Calculated properties

## RbGaF4 (P4/mmm)
PET-MAD-S 1.6 (machine-learned potential) results
lowest optical phonon frequency at Γ (imaginary shown as negative): 65.44 1/cm